First-principles data

scalar-relativistic r2SCAN run on two-atom system of uncharged Ti and Zr in free space, most stable electronic state found finished: energy of the next electron configuration found above the lowest (1.8 Å apart) = 0.23 eV, energy of the next electron configuration found above the lowest (2 Å apart) = 0.35 eV
scalar-relativistic MP2 run on two-atom system of uncharged Ru and Ba in free space, spin treatment: unrestricted, state: lowest found (remark: unlike r2SCAN's) finished: net number of unpaired spins (0.7 Å apart) = 2, net number of unpaired spins (0.9 Å apart) = 2, net number of unpaired spins (2.2 Å apart) = 0.00
PBEsol + Landauer transport run on F solute at the fcc Rh Σ5 (001) twist boundary, substituted for Rh, areal solute concentration 2.77 atoms/nm² (remark: the same calculation in r2SCAN missed its lab check on pure metals' clean boundaries; the solute changed the boundary's structure; may not be converged) finished: specific resistance added to the clean boundary's = 0.094 fΩ m², specific resistance = 0.515 fΩ m², mean electron reflection probability = 54.9 %, Landauer conductance per area = 1.066 ×10¹⁵ S/m²
rev-vdW-DF2 run on Al(CH3)2Cl* → Al(CH3)2* + Cl* on Mo(111) (remark: this method puts whole depositions too far uphill) finished: reaction energy (each species adsorbed separately) = -0.08 eV
DFT (r2SCAN) run on Σ9 (552)/(-1-12)[1-10] asymmetric tilt grain boundary in CsCl-type RhAl (remark: not checked against measurements) finished: grain boundary energy = 1.681 J/m², excess volume per area = 0.46 Å
r2SCAN-D4//ωB97X-D3(BJ) run on gas-phase dissociative ionization e⁻ + Ir(C5Me5)(C2H4) → Ir(C2H4) + C5Me5⁺ + 2 e⁻ (remark: not checked against measurements) finished: thermochemical threshold energy at 0 K = 10.59 eV
HSE06 on r2SCAN geometries run on amorphous InGaZnO4 of low density (5.53 g/cm³), In atom (neighbours O at 2.14, 2.14, 2.17, 2.25, 2.28 and 2.47 Å; nearest metal Zn at 3.02 Å; 5.07 Å from the defect) at an O vacancy (charge +1; the missing O was bonded to 1 In and 2 Ga; nearest metals Ga at 1.7 Å, In at 2.2 Å, Ga at 2.5 Å, Zn at 3.0 Å and Ga at 3.5 Å) (remark: not checked against measurements; a learned potential made the glass; it may ionize in a larger cell; this method's Ga and In couplings were 30 to 70% too small in two measured radicals; the isotropic part lacks core polarization; this form is never the stable one in HSE06) finished: isotropic ¹¹⁵In hyperfine coupling = 47.8 MHz, principal ¹¹⁵In hyperfine value (smallest in size) = 46.5 MHz, principal ¹¹⁵In hyperfine value (middle in size) = 46.6 MHz, principal ¹¹⁵In hyperfine value (largest in size) = 50.3 MHz
transition-state theory on r2SCAN+rVV10 run on H-terminated Si(100)-(2×1) with one H per dimer atom, reaction Si-H* + HfCl4 → Si-Cl* + HfHCl3 (ligand's swap with surface hydrogen), 1.18 nm² supercell (remark: not checked against measurements; the products lie above the transition state) finished: log10 of the rate of crossing the barrier in s⁻¹ (from the gas at 1 Torr, per free site, 100 °C) = -9.6, log10 of the rate of crossing the barrier in s⁻¹ (from the gas at 1 Torr, per free site, 200 °C) = -7.5, log10 of the rate of crossing the barrier in s⁻¹ (from the gas at 1 Torr, per free site, 300 °C) = -6.0, log10 of the rate of crossing the barrier in s⁻¹ (from the gas at 1 Torr, per free site, 400 °C) = -5.0, log10 of the rate constant of crossing the barrier in s⁻¹ (from the adsorbed state, 100 °C) = -3.3, log10 of the rate constant of crossing the barrier in s⁻¹ (from the adsorbed state, 200 °C) = 0.0
optB86b-vdW on r2SCAN geometries run on WN (space group Pm-3m), migration of the zinc interstitial (remark: not checked against measurements) finished: migration barrier (in all three dimensions) = 4.95 eV, solution energy at the highest saddle (against bulk Zn) = 6.59 eV
r2SCAN + Boltzmann transport with a constant mean free path run on AlNi4Zr5 (space group P4/m), cell and coordinates from the r²SCAN meta-GGA (remark: not checked against measurements) finished: transverse orbital magnetoresistance Δρ/ρ (averaged over three axes, with field times mean free path at 100 T nm) = 1.3 %, transverse orbital magnetoresistance Δρ/ρ (averaged over three axes, with field times mean free path at 1000 T nm) = 39 %, longitudinal orbital magnetoresistance Δρ/ρ (averaged over three axes, with field times mean free path at 100 T nm) = 0.63 %, longitudinal orbital magnetoresistance Δρ/ρ (averaged over three axes, with field times mean free path at 1000 T nm) = 15 %
r2SCAN + one-dimensional multiphonon theory with HSE06 coupling run on monoclinic HfO2 (space group P21/c), molybdenum interstitial, total magnetic moment 1 μB for q = +1 and 0 μB for q = 0 (remark: the spin is unsure; other routes probably dominate; such values missed their lab check badly, and real capture can be far faster) finished: direct multiphonon capture cross-section at 300 K (electron capture at charge +1) = 9.9e-15 cm²
one-shot HSE06 on r2SCAN+rVV10 orbitals and geometries run on freestanding Ga2O3 membrane with (-201) faces and 6 cation layers, taken from the β polymorph (C2/m), hkl for a 12.2 × 3.0 × 5.8 Å cell, 2×1 in-plane cell, +4 H2O per face per 45 Å² (remark: not checked against measurements; some molecules are loosely bound and turn easily; sensitive to the arrangement of H; the k-mesh can miss a band edge) finished: ionisation energy (mean of both faces) = 7.98 eV, electron affinity (mean of both faces) = 3.49 eV, calculated band gap (counting any surface states) = 4.50 eV
PBEsol ΔSCF on HSE06 geometries run on (0001) GaN capped with Al2SiO5, Al atom (bonded to 3 O at 1.70 to 1.84 Å and 1 N at 1.86 Å; 0.8 Å into the amorphous Al2SiO5 from the interface at the N face (000-1) of GaN) in a stack (remark: atoms' shifts narrowly missed their lab check; one small model of the interface; the frozen core made Al's shifts 12% off in test molecules) finished: core-level Al 2p binding-energy shift (relative to the mean line inside the amorphous Al2SiO5) = -0.82 eV, initial-state part of the Al 2p shift (relative to the mean line inside the amorphous Al2SiO5) = -0.55 eV, final-state (screening) part of the Al 2p shift (relative to the mean line inside the amorphous Al2SiO5) = -0.27 eV
DFT (r2SCAN) run on Hf (space group P63/mmc), substitutional tungsten (remark: not checked against measurements) finished: solution energy (against bulk W) = 1.43 eV
optB88-vdW//rev-vdW-DF2 run on RuF(ads) → Ru(ads) + F(ads) on N-covered Ru(0001) (5.9 N atoms/nm²), supercell area of 1.02 nm² (remark: this method puts whole depositions too far uphill) finished: reaction energy (each species adsorbed separately) = 0.70 eV
collision-limit rate theory on PBE0-D3(BJ)//ωB97X-D3(BJ) run on the gas-phase ligand exchange In(CH3)3 + Al(CH3)2Cl → In(CH3)2Cl + Al(CH3)3 (remark: not checked against measurements; no saddle was found, and the real rate may be far lower) finished: log10 of an upper bound on the rate constant in cm³ molecule⁻¹ s⁻¹ (100 °C, high-pressure limit) = -11.3, log10 of an upper bound on the rate constant in cm³ molecule⁻¹ s⁻¹ (200 °C, high-pressure limit) = -11.1, log10 of an upper bound on the rate constant in cm³ molecule⁻¹ s⁻¹ (300 °C, high-pressure limit) = -10.9, log10 of an upper bound on the rate constant in cm³ molecule⁻¹ s⁻¹ (400 °C, high-pressure limit) = -10.7
a collision-limit estimate on r2SCAN-D4//PBE0-D3(BJ) with Lindemann falloff run on gas-phase reaction CH3CHCO → CH2CHCO + H (remark: not checked against measurements) finished: log10 of an upper bound on the rate constant in s⁻¹ (300 °C, in 100 Pa of N2) = -15.5
hybrid DFT (HSE06) run on Si dangling bond bonded to three C atoms near the interface between nitrided SiO2 and the polar faces of 4H-SiC, 0.7 Å into the 4H-SiC from interface 1, the Si face, (0001), of 4H-SiC against nitrided SiO2, total charge +1, reaction: Si-H + H on an anion → bare Si + H2 (remark: one path at one site in one model; this method missed its lab check) finished: energy of the initial state relative to the neutral dangling bond alone, H2 in the gas and a hole at the valence edge of 4H-SiC = -2.75 eV, energy of the transition state relative to the neutral dangling bond alone, H2 in the gas and a hole at the valence edge of 4H-SiC = -1.59 eV, energy of the final state relative to the neutral dangling bond alone, H2 in the gas and a hole at the valence edge of 4H-SiC = -1.68 eV
hybrid DFT (HSE06) run on β-Si3N4, nitrogen self-interstitial, global-minimum configuration found for each charge state (remark: the supercell may bias an open shell's anisotropy; not checked against measurements) finished: lowest principal value of the elastic dipole (positive if it expands the crystal) (charge 0) = 8.6 eV, middle principal value of the elastic dipole (positive if it expands the crystal) (charge 0) = 15.4 eV, highest principal value of the elastic dipole (positive if it expands the crystal) (charge 0) = 30.3 eV
harmonic transition-state theory on RPBE//rev-vdW-DF2 run on dissociative splitting of P2(ads) to 2 P(ads) over Si-terminated TaSi2 (10-12) finished: log10 of the backward rate constant in s⁻¹ (300 °C, per site at unit coverages) = 5.9
LAK on r2SCAN geometries run on amorphous In-Ga-Zn oxide (In:Ga:Zn = 1:2:1), Ga atom (bonded to 5 O; 3.40 Å from the defect) at an O vacancy (charge +2; the missing O was bonded to 1 In and 2 Ga; nearest metals In at 1.8 Å, Ga at 2.1 Å, Ga at 2.9 Å, Zn at 3.2 Å and Ga at 3.3 Å) (remark: such values missed their lab check; a learned potential made the glass) finished: quadrupole coupling C_Q of ⁷¹Ga = 10.2 MHz
r2SCAN+rVV10 run on SiMe2(NMe2)2 adsorbed on α-cristobalite SiO2(101) with 4.9 Si-CH3 per nm², molecular adsorption, coverage 0.61 nm⁻² finished: shortest nonbonded distance from adsorbate N to surface H = 2.47 Å, largest change in Si-N bond length on adsorption = 0.012 Å
DFT (r2SCAN) run on a Ga dangling bond (backed by three As) near the interface of HfO2 on GaAs(110), 1.0 Å into the GaAs from interface 2, the lower (110) face of GaAs against HfO2, total charge +1, reaction: Ga-H + H on an anion → bare Ga + H2 (remark: one path at one site in one model; not checked against measurements) finished: reverse barrier = 0.50 eV
RPBE//rev-vdW-DF2 run on IrAl(110) slab with Al/Ir termination and an adsorbed layer of Al atoms, supercell area of 1.02 nm² (remark: not checked against measurements; lies above a mixture of thinner and denser layers in rev-vdW-DF2) finished: mean formation energy per adsorbate (5.9 per nm², against Al(s)) = -0.44 eV, mean formation energy per adsorbate (7.8 per nm², against Al(s)) = -0.40 eV
B2GP-PLYP-D3(BJ)//ωB97X-D3(BJ) run on O⁺ fragment ion production via e⁻ + HfOF → HfF + O⁺ + 2e⁻ in the gas phase (remark: not checked against measurements) finished: thermochemical threshold energy at 0 K = 21.04 eV
transition-state theory on optB88-vdW//r2SCAN+rVV10 run on TiN(111), with a full layer of O in the places of the next N, and H on one O in three, MoOF4 adsorbed, 0.93 nm² cell, gas at 10 Pa (remark: not checked against measurements; crowded by its periodic images; the adsorbed molecule is an ion) finished: log10 of the equilibrium fractional coverage by the intact molecule, ignoring reactions (250 °C) = 0.0
DFT (LDA) run on antipolar orthorhombic (Pbca) ZrO2, clamped to the polar phase's (111) plane at +2% biaxial strain, in its own lowest orientation (remark: not checked against measurements) finished: shortest edge of the pseudocubic cell = 5.040 Å, middle edge of the pseudocubic cell = 5.067 Å, longest edge of the pseudocubic cell = 5.253 Å
r2SCAN+rVV10 run on rock salt AlN with Zn on 12.5% of the cation sites and compensating vacancies on 4.17% of the N sites, stress-free, one quasi-random Al42Zn6N46 cell finished: volume per cation site = 16.93 Å³
r2SCAN+rVV10 run on Si0.5Ge0.5(100) surface with OH on the Si atom and H on the Ge atom of every dimer, on alternating sides of the dimer row, etch step (*Ge)(*GeH)(*Si)Si(OH) + H2O(g) + H2O(g) → (*Ge)(*Si)Si(OH)2 + *GeH2 + H2O(g) (H2O breaking the Si-Ge dimer bond, with a second H2O as the proton's relay), initial coordination shell of Si: O at 1.66 Å, Si at 2.36 Å, two Ge at 2.40 and 2.46 Å, rupture of the 2.46 Å bond, supercell area 1.22 nm² (remark: one random arrangement of the alloy; so low a frequency is only rough) finished: lower bound on the transition state's imaginary frequency = 130 cm-1
harmonic transition-state theory on r2SCAN+rVV10//rev-vdW-DF2 run on surface reaction Al(N(CH3)2)Br2(ads) → Al(N(CH3)2)Br(ads) + Br(ads) on aluminum-terminated Al3Ta(110) (remark: the same calculation in rev-vdW-DF2 missed its lab check on barriers) finished: log10 of the forward rate constant in s⁻¹ (200 °C) = 6.7, log10 of the forward rate constant in s⁻¹ (300 °C) = 7.8, log10 of the forward rate constant in s⁻¹ (400 °C) = 8.5, log10 of the backward rate constant in s⁻¹ (300 °C, per site at unit coverages) = 11.2, log10 of the reaction probability per collision from the gas (300 °C) = 0.0
PBE0-D3(BJ)/SMD//B3LYP-D4 run on reaction of the F⁻ anion with Si(GeH3)F2–GeH3 (model compound for SiGe) that cleaves the Si–Ge linkage in water, 3 added explicit waters, c(etchant) = 1 mol/L, along the associative path (remark: this method missed its lab check; the change with temperature is unreliable; ωB97M-V's barriers for Ge and SiGe are far above those from measured etch rates) finished: log10 of the Eyring rate per bond in s⁻¹ (80 °C, 1 mol/L of etchant) = 4.2
DFT (r2SCAN) run on amorphous Ga-Zn oxide (Ga:Zn = 1:5), Zn atom (bonded to 4 O at 1.93 to 2.05 Å) (the higher in coupling of 2 such), defect-free, quenched sample 2 (remark: such values missed their lab check; a learned potential made the glass) finished: quadrupole coupling C_Q of ⁶⁷Zn = 21.2 MHz, field-gradient asymmetry η = 0.73